Simulation summary

pyrite-type NiSe2 (Pa-3); r2SCANh; μ_spin(Ni): 1.42 Bohr magnetons
Heusler Ni2TiGa; HSE06+D3; μ_spin(Ni): 0.22 Bohr magnetons; μ_spin(Ti): 0.18 Bohr magnetons